DFT results

## HgInPTe (R3m)
DFT (PBEsol) results
near-Fermi-level density of states (DOS, window half-width ≈ 0.2 eV): 0.040 states/eV per atom
Hill-averaged shear modulus G_H: 19.78 GPa
isotropic Young's modulus in the Voigt–Reuss–Hill (VRH) scheme: 52.67 GPa
C11: 80.84 GPa
C12: 34.97 GPa
C13: 34.80 GPa

## IrAg2CuAl4 (P3m1), under biaxial strain of +1.5% in the (0001) plane
vdW-DF results
near-Fermi-level density of states (DOS, window half-width ≈ 0.2 eV): 0.238 states/eV per atom

## UV2 (Fd-3m)
DFT-LDA results
near-Fermi-level density of states (DOS, window half-width ≈ 0.2 eV): 1.898 states/eV per atom

## In2Te (Fmm2), shear strain of +3.6% between the [100] and [010] directions
MS-PBEl results
near-Fermi-level density of states (DOS, window half-width ≈ 0.2 eV): 0.315 states/eV per atom
Fermi velocity averaged over the Fermi surface: 7.084 10⁵ m/s

## AuAg4CuSn4 (Pm), at 4 GPa
DFT (PBEsol) results
near-Fermi-level density of states (DOS, window half-width ≈ 0.2 eV): 0.312 states/eV per atom

## CuTl5 (P4/mmm)
DFT (r2SCAN) results
near-Fermi-level density of states (DOS, window half-width ≈ 0.2 eV): 0.500 states/eV per atom

## Y2Mn3FeSi4 (P-4m2), shear strain of +3% between the [001] and [110] directions
EV93 results
near-Fermi-level density of states (DOS, window half-width ≈ 0.2 eV): 0.515 states/eV per atom
near-E_F spin polarization: -19.29 %
largest atomic spin magnetic moment: 2.140 μB

## Ti2InN MAX phase, under biaxial strain of -0.8% in the (10-10) plane
DFT (PBEsol) results
near-Fermi-level density of states (DOS, window half-width ≈ 0.2 eV): 0.561 states/eV per atom
elastic strain energy: 1.828 meV atom⁻¹
mean in-plane normal stress in the tension-positive convention: -2.451 GPa

## HfSnS2Te2 (P-3m1), under biaxial strain of +2% in the (0001) plane
LDA (VWN) results
near-Fermi-level density of states (DOS, window half-width ≈ 0.2 eV): 0.193 states/eV per atom

## NbAlMo6 (P4/mmm), +4.5% equibiaxial strain in (001), other strain components zero
DFT (r2SCAN) results
near-Fermi-level density of states (DOS, window half-width ≈ 0.2 eV): 0.972 states/eV per atom
elastic strain energy: 92.60 meV atom⁻¹
mean in-plane normal stress in the tension-positive convention: 19.25 GPa

## VFe2Al (P4/mmm)
LDA+SOC results
near-Fermi-level density of states (DOS, window half-width ≈ 0.2 eV): 0.509 states/eV per atom

## YHf2Al4 (I4/mmm), under biaxial strain of +0.8% in the (001) plane
BEEF-vdW results
remark: doubtful: the average over energy may be far from the value at the Fermi level itself, and can even change the other way
near-Fermi-level density of states (DOS, window half-width ≈ 0.2 eV): 0.800 states/eV per atom